DFT results

At the PW91 level, monoclinic MgCd3S2Se2 in Cm (ε_biax = -2% in the (001) plane) shows a hole mass (harmonic mean over directions) of 0.295 m_e, an energy relative to the unstrained cell of 4.255 meV/atom and a mean in-plane stress, positive in tension of -1.245 GPa.
At the optB88-vdW level, trigonal Nb2CN in P3m1 (uniaxial [1-100] strain of +3.6%, laterally clamped) shows a density of states within about 0.2 eV of the Fermi level of 0.703 states/eV per atom and a mean Fermi velocity of 3.682 10⁵ m/s.